bixbyite In2O3, substitutional silicon on the indium site paired with a native oxygen interstitial, defect charge +2, C1 point symmetry / HSE06 at r²SCAN's lattice / oxygen–oxygen bond distance in the defect centre: 1.311 Å / average distance between the defect Si atom and 3 neighboring O atoms: 1.751 Å
bare Rh(111) surface, O atom (bonded to Mo) of intact adsorbed MoOCl4, at a coverage of 1.01/nm² / r²SCAN on r²SCAN+rVV10 geometries (remark: at best metastable, as a reacted form is lower; a charge-transfer final state, so the main line may lie higher) / Bader atomic charge q(O) in the core-hole final state, hole charge counted: -0.56 e / ΔN_Bader of the adsorbate (core-hole state minus ground state, overestimates charge transfer): 0.95
a-In-Zn-O (cation ratio In:Zn = 5:1), O atom (bonded to 3 In and 1 Zn; 3.22 Å from the defect) at an O vacancy (charge 0; the missing O was bonded to 3 In; nearest metals In at 1.6 Å, In at 1.7 Å, In at 2.0 Å and In at 3.8 Å) / HSE06 on r²SCAN geometries (remark: such values missed their lab check; a learned potential made the glass) / ¹⁷O C_Q: 0.79 MHz
α-cristobalite SiO2(101) with 4.9 single silanols per nm², band of the bend of OH bonded to Zn (one mode per cell) at the reacting site before the step Zn-O-H* + HfCl4 → Zn-O-HfCl3* + HCl (earlier: ZnMe2 binds at O-H and loses Me as CH4, then H2O replaces the grafted group's Me with OH, releasing CH4), 1.6 nm² cell / r²SCAN+rVV10 (remark: such values missed their lab check in r2SCAN+rVV10) / ν̃_harm: 791 cm-1 / harmonic wavenumber ν̃ of the deuterated analogue (D instead of H): 593 cm-1
LiF(100), ligand transfer F* + SiCl(CH3)3 → Cl* + SiF(CH3)3, which hands Cl to a top Li atom (originally bonded to 5 F), 1.18 nm² cell / r²SCAN+rVV10 (remark: the product has a lower form) / difference in zero-point vibrational energy between the separated products and the separated reactants: 0.04 eV
the second transition state in the aqueous oxidation of the Si-H bond of SiH2(OH)-H by H2O2, 3 further explicit waters, etchant at 1 mol/L, multistep oxidation; at this point: H-O forms, Si-H breaks, O-O breaks and H transfer / B3LYP-D4/C-PCM / length of the Si–H bond to the leaving group: 1.573 Å / imaginary frequency magnitude: 545 cm-1
product complex of the gas-phase ligand exchange Ir(acac)3 + BH3 → IrH(acac)2 + BH2OC(CH3)(CHC(CH3)(O)), singlet; acac: acetylacetonate / ωB97X-D3(BJ) / Ir-O bond length (bond that breaks during the reaction): 4.40 Å / Ir-O Mayer bond order (bond broken by the reaction): 0.00 / B-H bond length (bond that breaks during the reaction): 4.26 Å / B-H Mayer bond order (bond broken by the reaction): 0.00 / r(Ir–H) for the bond made in the reaction: 1.52 Å / Mayer bond order for the iridium–hydrogen bond established in the course of the reaction: 1.01
shorted metal-ferroelectric-metal structure of Pca2_1 HfO2(001) with Mo-terminated MoN(0001) as top and bottom electrodes, 8 cation monolayers, single-domain state, abrupt contacts to NiAs-type MoN strained onto the film, P defined relative to centrosymmetric cubic fluorite / TASK on r²SCAN+rVV10 geometries (remark: the same calculation in r2SCAN+rVV10 missed its lab check; the electrode is strained by up to 5.7%; includes any change in the interface's bonding) / Φn(P away from electrode) − Φn(P toward electrode): -0.69 eV
unsupported (211) nanosheet comprising 5 cationic layers of antipolar Pbca-Hf0.5Zr0.5O2, Miller indices referred to a 10.0 × 5.2 × 5.1 Å cell, alternating Hf and Zr planes, 4 O replaced by NH per 90 Å² cell on each surface / one-shot HSE06 on r²SCAN+rVV10 orbitals and geometries (remark: not checked against measurements) / surface energy σ (mean of both faces, relative to the crystal and free NH3 and H2O at 0 K): 1.90 J/m^2 / energy with respect to the bulk monoclinic (P21/c) phase and isolated NH3 and H2O molecules at 0 K: 589.8 meV per cation / bulk energy of the parent phase with respect to monoclinic P21/c bulk: 54.8 meV per cation / ΔE_rxn of the bare slab with NH3, evolving H2O, per O exchanged for NH (negative if exothermic): 0.997 eV
Ru2Al3 in I4/mmm, tetragonal, substitutional yttrium on the aluminum site, lowest-energy inequivalent site / RPBE on r²SCAN geometries (remark: not checked against measurements) / dissolution energy of Y with elemental bulk Y and Al as reference states: 1.38 eV
a-In-Ga-O (cation ratio In:Ga = 3:1), O atom (bonded to 2 In and 1 Ga at 1.88 to 2.11 Å), sample 6, generated by quenching, no defect introduced / HSE06 on r²SCAN geometries (remark: such values missed their lab check; a learned potential made the glass) / ¹⁷O C_Q: 4.56 MHz
SiH(CH3)3* → Si(CH3)3* + H* on Mo(110) precovered with 10.7 O/nm², surface cell area 1.12 nm² / rev-vdW-DF2 (remark: the layer has a lower arrangement that the search missed; the barrier may be too high, as the path starts above the reactants' lowest state; the saddle has no imaginary mode on a rigid slab) / Si–H distance in the transition state, breaking bond: 2.34 Å / total net Bader charge of the adsorbed species in the TS geometry: -0.12 e / ZPE correction to the forward barrier: -0.03 eV
hydroxylated anatase TiO2(001) surface (4.7 terminal OH/nm²), F atom (bonded to Hf) of intact adsorbed HfF4, at a coverage of 0.78/nm² / r²SCAN+rVV10 (remark: the real surface's full reconstruction is left out) / bond length d(F-Hf): 1.90 Å / height h above the top non-H atom of the adsorbate-free slab: 2.0 Å
Bi3SbTe6 in R-3m, interstitial Ar, an ordered alloy / DD-RSH-CAM (remark: a lower state may be missing; this method missed its lab check) / only stable charge state q: 0.00 e
zinc-blende GaAs in F-43m, interstitial Mn, charge +2, 5 unpaired electrons, no free-carrier scattering, 1e20 defects/cm³ / HSE06 (partly with r²SCAN force constants) + T-matrix and Boltzmann transport (remark: the same calculation in r2SCAN missed its lab check on dopants that give free carriers; the defect's scattering is probably a little low; leaves out scattering by the defect's spin or reorientation) / average defect scattering rate of 0.5 THz phonons from the force-constant difference alone: 0.0040 ns⁻¹ / average defect scattering rate of 1 THz phonons from the force-constant difference alone: 0.088 ns⁻¹ / average defect scattering rate of 1.5 THz phonons from the force-constant difference alone: 0.98 ns⁻¹ / average defect scattering rate of 2 THz phonons from the force-constant difference alone: 20 ns⁻¹ / average defect scattering rate of 3 THz phonons from the force-constant difference alone: 42 ns⁻¹ / average defect scattering rate of 4 THz phonons from the force-constant difference alone: 49 ns⁻¹
beta-Ga2O3 in C2/m, monoclinic, substitutional nitrogen on the oxygen site paired with substitutional zinc on the gallium site, global-minimum configuration found for each charge state / HSE06 (remark: the pair may not be bound; the supercell may bias an open shell's anisotropy; its two charges lie on unlike sites or axes; not checked against measurements) / ε(-1/-2) − E_VBM at ΔV/V = -1.5% (hydrostatic): 3.175 eV / ε(-1/-2) − E_VBM at ΔV/V = +1.5% (hydrostatic): 3.070 eV / (-1/-2) charge transition level above the VBM at -2% biaxial strain in the (001) plane: 3.200 eV / (-1/-2) charge transition level above the VBM at +2% biaxial strain in the (001) plane: 2.970 eV / Fermi level above EV at which the stable charge state changes between -1 and -2, at -1% strain under uniaxial stress along [100]: 3.140 eV / Fermi level above EV at which the stable charge state changes between -1 and -2, at +1% strain under uniaxial stress along [100]: 3.102 eV
Ru in P63/mmc, hexagonal, ordered alloy with zirconium at a site fraction x = 1/16 on the ruthenium sublattice, modeled as electrically neutral Ru15Zr in a P-6m2 cell / r2SCAN / average lattice constant a (per host unit cell): 2.726 Å / mean cell parameter c, normalised to the host cell: 4.325 Å
polar orthorhombic (Pca21) HfO2 with La on 6.25% of the cation sites and H on 3.12% of the anion sites, fully relaxed, single Hf30La2O62H2 SQS / PBEsol / average low-frequency dielectric constant at constant strain: 22.6 / static dielectric tensor component ε11 at fixed strain, with 1 along the long axis a: 20.1 / ε22^S (static): 24.5 / clamped static relative permittivity along the polar axis c: 23.2
splitting of Si(OSiH3)2(OH)–CH3 (a cluster mimicking low-k organosilica) at the Si–C bond by H3PO4 under aqueous conditions, reactants plus 3 explicit H2O, etchant conc. 1 M, direct non-adduct route / PBE0-D3(BJ)/SMD//B3LYP-D4 (remark: this method missed its lab check; the change with temperature is unreliable) / log10 of the Eyring rate constant per bond (s⁻¹) at 80 °C and 1 M etchant: -16.1 / log10 of the Eyring rate constant per bond (s⁻¹) at 160 °C and 1 M etchant: -13.0
zinc-blende BN, interstitial platinum / HSE06 (remark: a lower state may be missing; the guest may have taken a host atom's site; not converged with the cell's size; this method missed its lab check on levels) / ZPL (e⁻ capture at q = +1): 3.14 eV / Franck-Condon shift dFC for capture of an electron by a center of charge +1: 0.58 eV / average vibrational quantum for electron capture by a centre of charge +1: 128 meV / classical CC-diagram barrier to nonradiative electron trapping by a defect of charge +1: 2.83 eV / Eem (radiative e⁻ capture, initial charge +1): 2.56 eV / emission bandwidth at room temperature for electron capture by a center of charge +1: 0.65 eV
initially clean monoclinic WO3(001) with 0.9 HBr per nm² adsorbed, 1.08 nm² surface cell / r²SCAN+rVV10 / avg. Bader partial charge, added Br on 1 W: -0.51 e / ⟨d(Br–W)⟩ for added Br bonded to 1 W: 2.699 Å
amorphous InGaZnO4 quenched at 3 K/ps, Ga atom (bonded to 4 O; to 5 O without the defect; 2.41 Å from the defect) at interstitial H (charge +1; as a hydroxyl; nearest metals Ga at 2.4 Å, Zn at 2.5 Å, In at 2.6 Å, In at 3.1 Å and Zn at 3.1 Å) / r2SCAN (remark: such values missed their lab check; a learned potential made the glass) / ⁷¹Ga quadrupole coupling constant (C_Q): 25.4 MHz / ηQ: 0.32
surface reaction BH2OC(CH3)(CHC(CH3)(O))_ads → acac_ads + BH2_ads on Ir(100), acac: acetylacetonate / rev-vdW-DF2 (remark: this method missed its lab check; a bond is so stretched that an adsorbate may be little more than its pieces; a lower, chelated state may have been missed; the barrier may be far too high, as the path may not begin at the reactant's lowest pose; a reactant or product has no intact minimum; further bonds break past the saddle) / forward activation barrier from the adsorbed reactant: 1.35 eV
HBr on hexagonal La2O3(0001) fluorinated to 15.0 F per nm², coverage 0.83 per nm², reacted: split into Br (on La) and H (on F), 1 Br-H bond opened / ωB97M-V//r²SCAN+rVV10 (remark: not checked against measurements; one of several forms of this termination; the surface is metastable, as it has a lower form; other products may be lower) / reactive adsorption energy from the gas (negative if exothermic): -0.50 eV
corundum (Al2O3), interstitial ruthenium, charge +1, spin 1/2, about Ci symmetry, nucleus: O with 4 Al at 1.85 to 1.99 Å, 4.69 Å from the atom with the most spin, mean of 2 alike / HSE06 / ¹⁷O HFC principal value Aii (lowest in magnitude): -3.87 MHz / intermediate-magnitude principal value of the ¹⁷O hyperfine tensor: -3.88 MHz / oxygen-17 hyperfine interaction tensor eigenvalue farthest from zero: -5.60 MHz / core-polarisation term of the isotropic ¹⁷O HFCC: 0.29 MHz
Mo36Si24C40 in the amorphous state, quenched from the melt / PBEsol (remark: some light atoms bonded to each other; a learned potential made the glass) / ρ: 6.42 g/cc
ordered Mg0.25Zn0.75Se in P-43m, cubic, interstitial sodium, alloy with an ordered atomic arrangement / r²SCAN with HSE06 band edges + a hydrogenic model with r²SCAN's band mass (remark: a lower state may be missing; the host's gap may be too narrow) / ε(0/+) − Ev: 2.61 eV / donor ionization energy (0/+): 0.03 eV
clean palladium (111) surface, ordered monolayer of the carboxylic acid C7H6O2 (R-COOH → RCOO* + ½ H2, R = phenyl), 5.09 molecules/nm², 2 per cell / r²SCAN+rVV10 on rev-vdW-DF2 geometries (remark: this kind of calculation missed its lab check; r2SCAN+rVV10's magnetism here may be an artefact; such changes were mostly too negative; without spin, though the layer may be magnetic) / ΔWF upon coating: -1.56 eV
AuAl2 in Fm-3m, free-standing 1.7 nm thick (100) film, 11 atomic layers, both faces Al-terminated / r2SCAN (remark: not checked against measurements) / E − E_bulk per atom (0 K, μ of excess atoms set to that of metallic Al): 0.220 eV per atom / excess energy per unit nominal surface area at 0 K with metallic aluminum as the reference for surplus atoms: 1.66 J/m^2
amorphous In-Zn oxide (In:Zn = 1:2), In atom (bonded to 6 O at 2.06 to 2.42 Å), defect-free, quenched sample 7 / HSE06 on r²SCAN geometries (remark: such values missed their lab check, which had only other elements; a learned potential made the glass) / ¹¹⁵In NQCC (C_Q): -222 MHz
gas-phase dissociation MoCp(OMe) → MoCp + OCH3 / CCSD(T)//ωB97X-D3(BJ) (remark: not checked against measurements) / bond dissociation energy D_0: 5.09 eV
ZrSi2 in Cmcm, He trapped at a vacancy of Zr / PBEsol on rescaled r²SCAN geometries (remark: not checked against measurements) / base-10 logarithm of the number of vacancies per host atom needed to bind half of the helium atoms at 100 °C: -31.2 / base-10 logarithm of the number of vacancies per host atom needed to bind half of the helium atoms at 400 °C: -17.7 / base-10 logarithm of the number of vacancies per host atom needed to bind half of the helium atoms at 800 °C: -11.5